| Crystal | Space group | System | Method | Remark | Result |
|---|---|---|---|---|---|
| K2MnCl4Br2 | I4/mmm | - | N12 | - | magnetic moment 0.33 Bohr magnetons per atom |
| NbMo$_{2}$Se$_{2}$Te$_{4}$ | #156 | - | rev-vdW-DF2 | - | V/N 25.7 A^3/atom |
| Ti4Si3Ge | P2/m | - | PET-OMAD-S (machine-learned potential) | without LO-TO splitting | maximum zone-center phonon frequency (no LO-TO splitting) 376 cm^-1 |
| intermetallic Ni$_{7}$Ag | #225 | at the lattice parameters of Cu$_{7}$Ag | r²SCAN | - | magnetic moment 0.64 Bohr magnetons per atom |
| magnesium indium hafnium nitride (MgIn$_{2}$HfN$_{4}$) | #10 | - | PET-MAD-S 1.6 (machine-learned potential) | - | V/N 11.8 A^3/atom |
| lithium copper fluoride (Li$_{3}$CuF$_{6}$) | #146 | - | MVS | doubtful: the cells may be in different spin or electronic states, so their differences needn't come from the stated change | magnetic moment 0.20 Bohr magnetons per atom |
| Cu3AsSe4 | P-43m | - | MACE-MPA-0 (machine-learned potential) | - | V/N 22.3 A^3/atom |
| W$_{3}$Se$_{2}$Te$_{4}$ | #187 | at the lattice parameters of V$_{3}$Se$_{2}$Te$_{4}$ | HSE06 | - | theoretical E$_{gap}$ 0.43 eV |